Calculated properties

compound, space group, theory, result
CdGeO₃ ilmenite, R3̄, AFQMC on cohesion (with the RPA's size correction), cohesive energy by AFQMC 4.353 eV per atom; share of the cohesive energy that comes from correlation 46 %
monoclinic Sn₂Zn₂As₃N, C2, r2SCAN meta-GGA, formation energy -0.1 eV/atom